First-principles data

compound, symmetry, functional, computed minimum direct band gap with spin-orbit coupling [eV], observed
KSrTaSe4, P21/m, r2SCAN+rVV10, 2.23, -
Cs₂TlLaBr₆, P2₁/c, r2SCAN+rVV10, 3.79, -
K₂Ag₂ThTe₄, C2/m, r2SCAN+rVV10, 0.82, -
KTl₂ZnF₅, Immm, r2SCAN, 3.49, -
AcPO₄, P2₁/c, r2SCAN, 6.56, -
Cd₂SnCl₈, I4̄2m, r2SCAN+rVV10, 3.49, -
Ba2InTaS6, P21/c, r2SCAN+rVV10, 1.35, -
C12H10CuIN4, P-1, r2SCAN+rVV10, 2.12, -
BaSb₂Se₄, Cc, r2SCAN+rVV10, 1.56, -
K₂PaSbO₆, P4/mmm, r2SCAN, 3.15, -
LiAcBe₂H₈, P3̄, r2SCAN, 4.10, -
GaPaS4, I41/amd, r2SCAN, 1.17, -
C₂H₁₆N₄O₁₈P₂U₂, P1̄, r2SCAN+rVV10, 2.60, -
PbLa₂I₂, P3̄m1, r2SCAN+rVV10, 0.42, -
chalcopyrite InGaSb₂, -, r2SCAN+rVV10, 0.06, "Ga0.5In0.5Sb (alloy, F-43m): band gap 0.43 eV"
Hg₄CdAs₂I₄, P2₁, r2SCAN+rVV10, 0.97, -
Na₂ThAs₂, P3̄m1, r2SCAN+rVV10, 1.79, -
Na₅PaTe₅, C2/m, r2SCAN+rVV10, 0.93, -
KYTeS, R3m, r2SCAN+rVV10, 2.37, -
AlSb (aluminum antimonide), P4₂/mnm, r2SCAN+rVV10, 1.03, "AlSb (zincblende, F-43m): smallest direct gap 2.39 eV (at zone centre, extrapolated to 0 K)"
C₁₂H₁₀ClIN₂, P1̄, r2SCAN+rVV10, 1.64, -
UTa2O8, C2/m, r2SCAN, 2.24, -
CsSbO₃, R3̄, r2SCAN, 3.60, -
TlCaCdBr5, C2/c, r2SCAN+rVV10, 3.85, -
NH₄TlBr₃, P1, r2SCAN+rVV10, 1.68, -
GaTeBr, Cmc2₁, r2SCAN+rVV10, 2.30, -
Mg₃WO₆, Pa3̄, r2SCAN, 3.95, -
Li5PaSe5, C2/m, r2SCAN, 1.45, -
PbMg(BO₃)₂, R3̄, r2SCAN, 2.75, -
Cs₂SrHgCl₆, Fm3̄m, r2SCAN+rVV10, 3.69, -
LiVIrGa, F-43m, r2SCAN, 0.79, -
C₁₂H₁₄Cl₂N₂Sn, P2₁/c, r2SCAN+rVV10, 2.79, -